Calculated properties

r2SCAN+U predicts that lanthanum chromium vanadium oxide (La2CrVO6) (P2_1/c) has a magnetic moment per atom of 0.00 Bohr magnetons per atom.